Compound & Case & Theory & Remark & Result \\
\hline
Si(100)-(2×1), with one F on each dimer atom & etch step (*Si)2(*SiF)SiF + HF(g) → (*Si)(*SiF)SiF2 + *SiH (HF breaking the Si-Si back bond; biaxially strained by -2%), 1.14 nm² cell & r²SCAN+rVV10 & - & transition-state shift in the cell's outward dipole moment, referenced to the surface before the step 0.04 e Å; transition-state Hirshfeld charge of the reacting fluorine atom -0.06 e; transition-state Hirshfeld charge of the reacting hydrogen atom 0.10 e; change in outward dipole moment per cell from the initial surface to the adsorbed products -0.03 e Å \\
OH-terminated amorphous SiO$_{2}$ (4.1 OH nm⁻²) & etch step (*O)3SiF + HF(g) + iPrOH(g) → (*O)2SiF2 + *OH + CH3(CH(CH3)(OH))(g) (HF breaking the Si-O back bond, with iPrOH as the proton's relay), cleavage of the 1.61 Å bond of the Si initially coordinated by F at 1.58 Å and O at 1.60, 1.61 and 1.63 Å, cell area 1.45 nm² & r²SCAN+rVV10 & one patch of a glass that a learned potential made; one site of one small amorphous model; the reference surface relaxed to a lower form; the surface is metastable, as it has a lower form & change in perpendicular dipole moment per cell from the starting surface to the end of the step (positive towards the vacuum, any evolved gas removed) 0.16 e Å \\